First-principles data

r2SCAN gives CdHg2Zn2Se5 (No. 119) (constrained to the MgHg2Zn2Se5 lattice) a mean distance to the nearest neighbour of 2.547 Å and a mean distance from the Cd site to its 4 nearest neighbours of 2.621 Å.

LDA gives Ti2GeSSe5 (P3m1) a volume of 19.9 Å³ per atom.

HSE06 gives BaLa3Pd (I4mm) (on the lattice of BaSr3Pd) a density of states within about 0.2 eV of the Fermi level of 1.859 states/eV per atom.

r2SCAN predicts that WVSiGe (No. 25) (constrained to the WTiSiGe lattice) has a resistivity at 300 K of 32.9 μΩ cm.

AM05 gives SrCuSi (P-6m2) a resistivity times mean free path, ρλ (in the basal plane) of 10.26 10⁻¹⁶ Ω m² and a resistivity times mean free path, ρλ (along c) of 55.87 10⁻¹⁶ Ω m².

LDA gives Ag3C3N3Te2S (Cm) a volume of 24.9 Å³ per atom.

PBEsol predicts that Ta2Mo3IrAl2 (No. 99) has a bulk modulus of 223 GPa.

HLE16 predicts that FrLuTe2 (No. 194) has a mean electron effective mass of 0.66 electron masses.

r2SCAN predicts that scheelite lanthanum orthoniobate (under uniaxial strain of +1.5% in the [001] direction) has a static dielectric constant of 16.7. Experimentally, unstrained LaNbO4 (C2/c) has a static permittivity of 19.3 (ceramic, microwave frequency).

PBEsol+D3(BJ)-ATM gives magnesium gallium sulfide (No. 111) a bulk modulus of 51 GPa.

SCAN gives KLi2Sb (R3m) a mean electron effective mass of 0.23 electron masses.

HISS gives InGaSbAs (No. 129) (remark: doubtful: the cell and its end members may not have kept one structure) an energy of mixing from InGaSb2 and InGaAs2 in the P4/nmm structure of 13.96 meV/atom.

PBEsol+D3(BJ) predicts that MgZn4S3Se2 (No. 160) (under uniaxial strain of +1.2% in the [1-100] direction) has a calculated smallest direct gap of 1.679 eV.

SOGGA11 gives Hf2TiTe6 (No. 12) a density of states within about 0.2 eV of the Fermi level of 0.314 states/eV per atom.

r2SCAN predicts that BaCa2SrNb2O9 (P-3m1) (remark: doubtful: the cell and its end members may not have kept one structure) has an energy of mixing from Ba3SrNb2O9 and Ca3SrNb2O9 in the P-3m1 structure of 4.262 meV/atom.

PBEsol predicts that Ag2HgGeTe4 (No. 121) (ε_biax = +1.5% in the (100) plane) has a lowest optical phonon at the zone centre (negative if imaginary) of 24.57 cm⁻¹.

PET-OMat-S (machine-learned potential) gives Zr2TaSi2 (P4/mbm) a volume of 17.7 Å³ per atom.

rVV10 predicts that scandium triiodide (No. 148) (ε_biax = +1.5% in the (0001) plane) has an energy relative to the unstrained cell of 2.181 meV/atom and a mean in-plane stress, positive in tension of 0.595 GPa.

r2SCAN gives C14 Be2Mo (P63/mmc) a resistivity from phonons at 300 K (in the basal plane) of 30.61 μΩ cm, a resistivity from phonons at 300 K (along c) of 17.50 μΩ cm, an electron-phonon coupling constant λ of 0.409 and an electrons' mean free path at 300 K of 6.891 nm.

vdW-DF2 predicts that LaPtAs (P-6m2) has a lowest optical phonon at the zone centre (negative if imaginary) of -42.24 cm⁻¹.

PBEsol predicts that Ca2GaGe (Amm2) has a Poisson's ratio (Hill average) of 0.200, a longitudinal speed of sound in a polycrystal of 4.992 km/s, a transverse speed of sound in a polycrystal of 3.056 km/s and an elastic Debye temperature of 344.9 K.

PET-OMat-S (machine-learned potential) gives Ga2GeTe (No. 122) a bulk modulus of 41 GPa.

BEEF-vdW gives Y2CBr2 (No. 166) (strained +3.6% in shear between [11-20] and [0001]) (remark: without LO-TO splitting) a highest zone-center phonon frequency of 492 cm⁻¹.

r2SCAN predicts that Ti3MoCuNi (I4/mmm) has a density of states within about 0.4 eV of the Fermi level of 1.045 states/eV per atom.